DFT results

At the r2SCAN on r2SCAN+rVV10 geometries level, one HCl molecule in SiO2 (amorphous) (at one cell's bottleneck, in a ring of 7 Si and 7 O atoms, centred 2.1 Å from the nearest atom of the undisturbed glass, closest contact H to O 2.06 Å) (remark: not checked against measurements; a learned potential made the glass) shows a gas permeation barrier, taken as the maximum insertion energy along the easiest path through the glass with respect to the free gas of 1.34 eV and a bottleneck energy of the easiest diffusion path through the glass, relative to the most stable site of 1.50 eV.